DFT results

We ran PBEsol on a (100)-oriented surface of CuPtSc (space group I4mm, no. 107) (5.0 Å film) and found that its WF is 3.89 eV.
When AlLaPt2Si (space group P4/nmm, no. 129) is calculated with rVV10, the density of states within about 0.4 eV of the Fermi energy is 0.680 states/eV per atom.
We ran LDA on a (110)-oriented surface of Au2Zr (space group I4/mmm, no. 139) (12.5 Å film) and found that its calculated band gap is 0.00 eV.
When AuCu2La4Ru (space group Pmm2, no. 25) is calculated with r2SCAN, the enthalpy of formation is -0.37 eV atom⁻¹.
When a neutral Pt vacancy (5-fold site) in Sr3Pt4Ga7 (space group P-1) (28-atom cell, from the pure elements) is calculated with PET-MAD-S 1.6 (machine-learned potential), the formation enthalpy is 2.17 eV.
We ran r2SCAN on a neutral Cu vacancy (site 1 of 2) in SrCu (space group Pnma) (32-atom cell) and found that its density of states within about 0.4 eV of the Fermi energy is 0.554 states/eV per atom.
We ran HSE06 on neutral sulfur on the copper site in Cr3Cu2S8Sb (space group R-3m, no. 166) (28-atom cell) and found that its density of states within about 0.4 eV of the Fermi energy is 0.132 states/eV per atom, its electron spin polarization in an energy window around EF is 28.15 %, its total magnetization of the cell is 16.14 Bohr magnetons and its maximum local spin moment is 2.900 Bohr magnetons.
When the neutral nickel vacancy in Al12Ni (space group Im-3, no. 204) (52-atom cell) is calculated with PBEsol, the density of states within about 0.4 eV of the Fermi energy is 0.400 states/eV per atom.
We ran HSE06 on the (100) surface of MgPtGa3 (space group I4mm) (5.7 Å film) and found that its calculated band gap is 0.00 eV.
When Mg5Zn3O8 (space group Pm) is calculated with HSE06 (remark: doubtful: it includes the strain energy of another functional's geometry), the alloy formation enthalpy from the R3m parent compounds ZnO and MgO is -7.885 meV per atom.
When AuBr6Cs2Mn (space group I4/mmm, no. 139) is calculated with PBE0, the calculated E_LUMO − E_HOMO is 1.379 eV and the maximum local spin moment is 4.117 Bohr magnetons.
When a (0001)-oriented surface of Au3Mn (space group P6_3/mmc, no. 194) (9.4 Å film) is calculated with r2SCAN (remark: not the ground state; doubtful), the density of states within about 0.2 eV of the Fermi energy is 0.453 states/eV per atom and the electron spin polarization in an energy window around EF is 11.93 %.
When Ta5Te2 (space group I4/mmm) is calculated with rVV10, the elastic tensor component C33 is 76.41 GPa, the elastic tensor component C44 is 9.57 GPa and the Poisson's ratio (Hill) is 0.311.
When the (100) surface of Pb7Se6Te (space group C2/m) (13.6 Å film) is calculated with MVS, the VBM depth below vacuum is 4.63 eV.
When a gallium atom occupying a cadmium lattice site (next to 4 Te) in Cd2S2Te3Zn3 (space group Cm, no. 8) (1 in 6) is calculated with PBEsol (remark: doubtful), the total magnetization of the cell is 0.333 Bohr magnetons and the maximum local spin moment is 0.055 Bohr magnetons.
When Au4Ag (space group I4/mmm) is calculated with r2SCAN, the lattice parameter along the a axis is 2.926 angstrom and the lattice parameter c is 20.41 angstrom.